{"formula": "monoclinic AgCoSe2", "sg": "P21/m", "xc": "HSE06 hybrid DFT", "calculated bandgap [eV]": 0.53}
{"formula": "cubic Cu6CoGeS8", "sg": "F-43m", "xc": "HSE06 hybrid DFT", "calculated bandgap [eV]": 0.00}
{"formula": "monoclinic SrLa3Cr4O12", "sg": "Cm", "xc": "HSE06 hybrid DFT", "calculated bandgap [eV]": 0.00}
{"formula": "Hf4TiCu", "sg": "P4/mmm", "xc": "r2SCAN meta-GGA", "calculated bandgap [eV]": 0.00}